Simulation summary

* Ag2Al3Sc in P6/mmm: HSE density of states N(E) averaged over approximately EF ± 0.2 eV 0.250 states/eV per atom
* NbMo3 in P42/mmc: r²SCAN+SOC density of states N(E) averaged over approximately EF ± 0.2 eV 0.681 states/eV per atom
* GaGePt in F-43m, at the lattice parameters of CoGaGe: HSE density of states N(E) averaged over approximately EF ± 0.2 eV 0.263 states/eV per atom, mean Fermi speed 11.55 10⁵ m/s
* Nb3CrC4 in Pm-3m, +1% biaxial strain in the (001) plane: AM05 density of states N(E) averaged over approximately EF ± 0.2 eV 0.366 states/eV per atom, spin polarization around the Fermi energy 2.61 %, maximum local spin moment 2.069 Bohr magnetons, total energy per atom referenced to zero strain 4.842 meV per atom, average in-plane stress (tensile positive) 7.263 GPa
* Si4Ti3 in I4/mmm: r²SCAN+rVV10+SOC density of states N(E) averaged over approximately EF ± 0.2 eV 0.814 states/eV per atom
* MoPd3 in Pmm2: GGA-PBEsol density of states N(E) averaged over approximately EF ± 0.2 eV 1.120 states/eV per atom, mean Fermi speed 3.010 10⁵ m/s, Hill shear modulus 73.83 GPa, Young's modulus E in the Hill approximation 200.5 GPa, polarization-averaged intraband plasma energy 4.994 eV, direction-averaged ρλ 7.073 10⁻¹⁶ Ω m²
* Bi2Pd in Cmce: GGA-PBEsol density of states N(E) averaged over approximately EF ± 0.2 eV 0.461 states/eV per atom
* AgGaPdPt in I4/mmm, +1% (001) biaxial strain: vdW-DF-cx density of states N(E) averaged over approximately EF ± 0.2 eV 0.290 states/eV per atom
* Al2CaRu in P4/mmm, at the lattice parameters of CaRuGa2: WC density of states N(E) averaged over approximately EF ± 0.2 eV 0.368 states/eV per atom, mean Fermi speed 4.509 10⁵ m/s
* P2Ru2Y in I4/mmm, under +3.38% shear between [100] and [001]: r²SCAN-L density of states N(E) averaged over approximately EF ± 0.2 eV 0.378 states/eV per atom
* OTa6 in C2/m, at p = 20 GPa: r²SCAN density of states N(E) averaged over approximately EF ± 0.2 eV 0.461 states/eV per atom
* CGe4Si3 in R3m: HSE density of states N(E) averaged over approximately EF ± 0.2 eV 0.030 states/eV per atom